Calculated properties

With r²SCAN, we obtain for InPtSc2 in P4/mmm, No. 123 a 11 component of the elastic stiffness tensor in Voigt notation of 138 GPa, a 12 component of the elastic stiffness tensor in Voigt notation of 70.3 GPa, a 13 component of the elastic stiffness tensor in Voigt notation of 88.0 GPa, a 33 component of the elastic stiffness tensor in Voigt notation of 87.6 GPa, a 44 component of the elastic stiffness tensor in Voigt notation of 53.9 GPa and a 66 component of the elastic stiffness tensor in Voigt notation of 51.7 GPa.
With r²SCAN, we obtain for C6Ta5V in C2/m, No. 12 a 11 component of the elastic stiffness tensor in Voigt notation of 606 GPa, a 12 component of the elastic stiffness tensor in Voigt notation of 163 GPa, a 13 component of the elastic stiffness tensor in Voigt notation of 188 GPa, a 22 component of the elastic stiffness tensor in Voigt notation of 595 GPa, a 23 component of the elastic stiffness tensor in Voigt notation of 184 GPa and a 33 component of the elastic stiffness tensor in Voigt notation of 573 GPa.